DFT results

trigonal Y3Pt2AgIn3 (P31m), point defect In_i^0, 27-site supercell by r2SCAN+SOC → DOS near EF (about ±0.4 eV) 0.387 states/eV per atom
monoclinic Mg3Zn8Ga (Cm) by HSE06 hybrid DFT → DOS near EF (about ±0.4 eV) 0.243 states/eV per atom
NiO2 (R-3m) by TASK → conduction-band effective mass 1.08 mₑ
AgZnInTe3 (Cm), (010) surface, 6.7 Å film by HSE06 hybrid DFT → E_surf 0.26 J m⁻²
monoclinic Fe4Pt3Pd2 (C2/m) by r2SCAN meta-GGA → volume 14.0 Å³ per atom
trigonal Mg2HgZnS4 (P3m1), point defect V_S^0 (next to 1 Hg and 3 Zn), vs. pure elements, 32 atoms/cell by r2SCAN+rVV10 → defect formation enthalpy ΔHf 2.48 eV
orthorhombic GaAl2B2N5 (Imm2), (010) surface, t_film = 21.4 Å by DFT-LDA → electron affinity χ 2.35 eV
hexagonal MgLa3AlS7 (P6_3), point defect As_S (site 3 of 3), 1/14 substitution by DFT (PBEsol) (remark: doubtful) → net spin magnetic moment per cell 0.500 μB, highest spin moment of any atom 0.166 μB